transition-state theory on HSE06-D3(BJ)//r²SCAN+rVV10 with a ωB97M-V cluster correction predicts that the reaction O-B(OMe)2* + H2O → O-B(OH)(OMe)* + MeOH (co-reactant's ligand exchange; following O-H* + B(OMe)3 → O-B(OMe)2* + MeOH; the grafted B is bonded to one O of the surface) on α-cristobalite SiO2(101) with a single-silanol density of 4.9 nm⁻² (lateral cell size 1.63 nm²) (remark: r2SCAN+rVV10 missed its lab check on barriers; a higher saddle may lie on the way; the products lie above the transition state) has a log10(k/s⁻¹) from the adsorbed state at 300 °C of 3.8 and a log10(k/s⁻¹) from the adsorbed state at 400 °C of 4.9.